## initially clean Si(111)-(2×2) adatom–rest-atom surface after adsorption of 15.6 Br atoms per nm², 1.53 nm² slab cell
r2SCAN+rVV10 results
remark: a rebuilt layer, which a real surface needn't reach; from a provisional projection
initial (pre-modification) average ICOHP of the surviving Si–Si back bonds of a lifted surface Si that gains 2 Br from the added atoms: -4.28 eV
bond-averaged ICOHP of the back bonds to Si left intact by the modification (modified surface, outwardly displaced surface Si bound to 2 added Br): -5.02 eV